DFT results

spinel zinc gallate [Fd-3m] was studied in r2SCAN meta-GGA, where its density equals 6.15 g/cm³ and its cohesive energy equals 4.62 eV/atom. In experiments on it, the density is 6.1544 g/cm³.
Within r2SCAN meta-GGA, Cu2MnGeSe4 [I-42m] is found to have a density of 5.31 g/cm³, an energy above competing phases of 8 meV/atom and a cohesive energy of 3.58 eV/atom. When Cu2MnGeSe4 (orthorhombic, Pmn21) is measured, the density is 5.29 g/cm³ (calculated from lattice parameters).